Computed values

1. YPd (space group Cmcm): r2SCAN mean atoms-in-molecules (AIM) charge on Y 1.65 e, mean atoms-in-molecules (AIM) charge on Pd -1.65 e
2. LiRa₂AlS₄ (space group P2₁/m, no. 11): r²SCAN+rVV10 mean atoms-in-molecules (AIM) charge on Li 0.89 e, mean atoms-in-molecules (AIM) charge on Ra 1.53 e, mean atoms-in-molecules (AIM) charge on Al 2.34 e, mean atoms-in-molecules (AIM) charge on S -1.57 e
3. MgZr₂Pd₃ (space group P4/mmm, no. 123): r2SCAN mean atoms-in-molecules (AIM) charge on Mg 1.56 e, mean atoms-in-molecules (AIM) charge on Zr 1.57 e, mean atoms-in-molecules (AIM) charge on Pd -1.57 e
4. K2NpSnO6 (space group Fm-3m): r²SCAN+U mean atoms-in-molecules (AIM) charge on K 0.85 e, mean atoms-in-molecules (AIM) charge on Np 2.86 e, mean atoms-in-molecules (AIM) charge on Sn 2.59 e, mean atoms-in-molecules (AIM) charge on O -1.19 e
5. Ca3TcO6 (space group R-3): r2SCAN mean atoms-in-molecules (AIM) charge on Ca 1.59 e, mean atoms-in-molecules (AIM) charge on Tc 2.56 e, mean atoms-in-molecules (AIM) charge on O -1.22 e
6. Hf₂Pd₃Au₃ (space group R32, no. 155): r2SCAN mean atoms-in-molecules (AIM) charge on Hf 1.88 e, mean atoms-in-molecules (AIM) charge on Pd -0.53 e, mean atoms-in-molecules (AIM) charge on Au -0.72 e
7. Cs3IBr (space group P21/m): r²SCAN+rVV10 mean atoms-in-molecules (AIM) charge on Cs 0.65 e, mean atoms-in-molecules (AIM) charge on I -0.84 e, mean atoms-in-molecules (AIM) charge on Br -0.88 e
8. Ca2FeCrO5 (space group Pnma): r²SCAN+U mean atoms-in-molecules (AIM) charge on Ca 1.58 e, mean atoms-in-molecules (AIM) charge on Fe 1.76 e, mean atoms-in-molecules (AIM) charge on Cr 1.86 e, mean atoms-in-molecules (AIM) charge on O -1.36 e
9. K₄Np₃PuS₈ (space group R3̄m, no. 166): r²SCAN+rVV10 mean atoms-in-molecules (AIM) charge on K 0.80 e, mean atoms-in-molecules (AIM) charge on Np 1.88 e, mean atoms-in-molecules (AIM) charge on Pu 1.80 e, mean atoms-in-molecules (AIM) charge on S -1.33 e
10. Na₂SO₃ (disodium sulfite) (space group P3̄, no. 147): r2SCAN mean atoms-in-molecules (AIM) charge on Na 0.89 e, mean atoms-in-molecules (AIM) charge on S 2.58 e, mean atoms-in-molecules (AIM) charge on O -1.45 e
11. Sc4Co2Au (space group R-3m): r2SCAN mean atoms-in-molecules (AIM) charge on Sc 1.41 e, mean atoms-in-molecules (AIM) charge on Co -1.85 e, mean atoms-in-molecules (AIM) charge on Au -1.94 e
12. NaBaAlF₆ (space group Pna2₁, no. 33): r2SCAN mean atoms-in-molecules (AIM) charge on Na 0.91 e, mean atoms-in-molecules (AIM) charge on Ba 1.76 e, mean atoms-in-molecules (AIM) charge on Al 2.63 e, mean atoms-in-molecules (AIM) charge on F -0.88 e
13. zirconium sulfocarbide MAX phase: r2SCAN mean atoms-in-molecules (AIM) charge on Zr 1.81 e, mean atoms-in-molecules (AIM) charge on C -2.21 e, mean atoms-in-molecules (AIM) charge on S -1.41 e
14. MgGa₂ (space group P6₃/mmc, no. 194): r2SCAN mean atoms-in-molecules (AIM) charge on Mg 1.58 e, mean atoms-in-molecules (AIM) charge on Ga -0.79 e
15. Rb₂Cu₂PdBr₆ (space group C2/m, no. 12): r²SCAN+rVV10 mean atoms-in-molecules (AIM) charge on Rb 0.85 e, mean atoms-in-molecules (AIM) charge on Cu 0.53 e, mean atoms-in-molecules (AIM) charge on Pd 0.36 e, mean atoms-in-molecules (AIM) charge on Br -0.52 e
16. MoP₄O₁₂ (space group P1̄, no. 2): r²SCAN+U mean atoms-in-molecules (AIM) charge on Mo 2.59 e, mean atoms-in-molecules (AIM) charge on P 3.89 e, mean atoms-in-molecules (AIM) charge on O -1.51 e
17. La₄GdSe₅ (space group R3̄m, no. 166): r²SCAN+rVV10 mean atoms-in-molecules (AIM) charge on La 1.52 e, mean atoms-in-molecules (AIM) charge on Gd 1.60 e, mean atoms-in-molecules (AIM) charge on Se -1.54 e
18. (HCl)(HI) (space group Cm, no. 8): r²SCAN+rVV10 mean atoms-in-molecules (AIM) charge on H 0.16 e, mean atoms-in-molecules (AIM) charge on I 0.05 e, mean atoms-in-molecules (AIM) charge on Cl -0.37 e
19. Na₂CdCl₄ (space group Pbam, no. 55): r2SCAN mean atoms-in-molecules (AIM) charge on Na 0.89 e, mean atoms-in-molecules (AIM) charge on Cd 1.23 e, mean atoms-in-molecules (AIM) charge on Cl -0.75 e
20. CsRuH₂F₈ (space group C2/m, no. 12): r2SCAN mean atoms-in-molecules (AIM) charge on Cs 0.96 e, mean atoms-in-molecules (AIM) charge on Ru 2.54 e, mean atoms-in-molecules (AIM) charge on H 0.75 e, mean atoms-in-molecules (AIM) charge on F -0.63 e
21. CaCo₅Zn₇ (space group Imm2, no. 44): r2SCAN mean atoms-in-molecules (AIM) charge on Ca 1.36 e, mean atoms-in-molecules (AIM) charge on Co -0.26 e, mean atoms-in-molecules (AIM) charge on Zn -0.01 e
22. Pb₂MgIrO₆ (space group P2₁/c, no. 14): r2SCAN mean atoms-in-molecules (AIM) charge on Pb 1.48 e, mean atoms-in-molecules (AIM) charge on Mg 1.77 e, mean atoms-in-molecules (AIM) charge on Ir 2.19 e, mean atoms-in-molecules (AIM) charge on O -1.15 e
23. ZrNb₂AlB₈ (space group P6/mmm, no. 191): r2SCAN mean atoms-in-molecules (AIM) charge on Zr 1.56 e, mean atoms-in-molecules (AIM) charge on Nb 1.39 e, mean atoms-in-molecules (AIM) charge on Al 2.33 e, mean atoms-in-molecules (AIM) charge on B -0.83 e
24. CeMgPd (space group P-62m): r2SCAN mean atoms-in-molecules (AIM) charge on Ce 1.25 e, mean atoms-in-molecules (AIM) charge on Mg 1.25 e, mean atoms-in-molecules (AIM) charge on Pd -2.50 e
25. MnRhAs2 (space group Pmc21): r2SCAN mean atoms-in-molecules (AIM) charge on Mn 0.83 e, mean atoms-in-molecules (AIM) charge on Rh -0.10 e, mean atoms-in-molecules (AIM) charge on As -0.36 e
26. Li₃PrBi₂ (space group P3̄m1, no. 164): r2SCAN mean atoms-in-molecules (AIM) charge on Li 0.86 e, mean atoms-in-molecules (AIM) charge on Pr 1.56 e, mean atoms-in-molecules (AIM) charge on Bi -2.07 e
27. SrHgTc₂O₈ (space group P3̄m1, no. 164): r²SCAN+rVV10 mean atoms-in-molecules (AIM) charge on Sr 1.72 e, mean atoms-in-molecules (AIM) charge on Hg 0.14 e, mean atoms-in-molecules (AIM) charge on Tc 2.62 e, mean atoms-in-molecules (AIM) charge on O -0.89 e
28. C₁₀H₁₂N₂O₁₀Zn₂ (space group P2₁/c, no. 14): r²SCAN+rVV10 mean atoms-in-molecules (AIM) charge on N -1.30 e, mean atoms-in-molecules (AIM) charge on H 0.29 e, mean atoms-in-molecules (AIM) charge on Zn 1.42 e, mean atoms-in-molecules (AIM) charge on C 0.89 e, mean atoms-in-molecules (AIM) charge on O -1.27 e
29. Ti₃Al₅ (space group Cmmm, no. 65): r2SCAN mean atoms-in-molecules (AIM) charge on Ti 0.81 e, mean atoms-in-molecules (AIM) charge on Al -0.49 e
30. Co6AlGe (space group P4/mmm): r2SCAN mean atoms-in-molecules (AIM) charge on Co -0.32 e, mean atoms-in-molecules (AIM) charge on Al 1.93 e, mean atoms-in-molecules (AIM) charge on Ge -0.01 e
31. Pb2MnReO6 (space group C2/m): r²SCAN+U mean atoms-in-molecules (AIM) charge on Pb 1.45 e, mean atoms-in-molecules (AIM) charge on Mn 1.58 e, mean atoms-in-molecules (AIM) charge on Re 2.80 e, mean atoms-in-molecules (AIM) charge on O -1.21 e
32. Ca3HfPd4 (space group P4/mmm): r2SCAN mean atoms-in-molecules (AIM) charge on Ca 1.33 e, mean atoms-in-molecules (AIM) charge on Hf 1.69 e, mean atoms-in-molecules (AIM) charge on Pd -1.42 e